First-principles data

| formula | system | theory | remark | transition level above valence band of Si (+1/0) [eV] | transition level above valence band of Si (0/-1) [eV] |
|---|---|---|---|---|---|
| N on Si's site near the interface of SiO2 on Si(001) (model 3) | 0.8 Å into the amorphous SiO2 from interface 1 | r2SCAN | one site in one model; includes a wider rearrangement of the stack; its rebonding leaves an atom further out short of a bond; the same calculation in HSE06 missed its lab check | 0.12 | 0.64 |